At the RPBE//rev-vdW-DF2 level, Ru(acac)3 adsorbed on Ru(0001) precovered with 5.7 NH per nm² (1.59 nm² cell, acac: acetylacetonate) (remark: the same calculation in rev-vdW-DF2 missed its lab check on clean surfaces) shows a chemisorption or physisorption energy (negative if bound) of 2.50 eV and an adsorption energy difference from the bare surface (positive if weaker) of 1.45 eV.
At the r²SCAN+rVV10//rev-vdW-DF2 level, MoO2(acac)2 adsorbed on Mo(321) precovered with 5.4 Si per nm² (1.67 nm² cell, acac: acetylacetonate) (remark: the same calculation in rev-vdW-DF2 missed its lab check on clean surfaces) shows a chemisorption or physisorption energy (negative if bound) of -4.50 eV.
According to RPBE//rev-vdW-DF2, Ir(MeCp)(chd) adsorbed on Ir(211) precovered with 7.7 CO per nm² (1.82 nm² cell, chd: 1,3-cyclohexadiene) (remark: the same calculation in rev-vdW-DF2 missed its lab check on clean surfaces; an adsorbate's ring lies on the surface, and has nearly left its metal) has a chemisorption or physisorption energy (negative if bound) of 3.52 eV.
According to optB88-vdW//rev-vdW-DF2, Rh(C2H4)2(C5H7O2) on Al-precovered Rh(211) (5.6 Al per nm²) (1.78 nm² cell, acac: acetylacetonate) (remark: the same calculation in rev-vdW-DF2 missed its lab check on clean surfaces; it may split as it lands) has a chemisorption or physisorption energy (negative if bound) of -2.90 eV.
According to rev-vdW-DF2, atomic Cl adsorbed on Si-terminated Mo3Si(110) precovered with 8.9 Cl per nm² (1.35 nm² cell) (remark: this method missed its lab check on clean surfaces; the layer rearranges into a higher form than its reference, and a lower one may exist) has a chemisorption or physisorption energy (negative if bound) of -2.15 eV and an adsorption energy difference from the bare surface (positive if weaker) of 1.19 eV.
According to rev-vdW-DF2, Co(tmeda)Cl2 adsorbed on Si-terminated CoSi2(111) precovered with 8.1 H per nm² (1.49 nm² cell, tmeda: tetramethylethylenediamine) (remark: this method missed its lab check on clean surfaces; an adsorbed state may be short-lived; it may split as it lands; the layer has a lower arrangement that the search missed) has a chemisorption or physisorption energy (negative if bound) of -2.48 eV.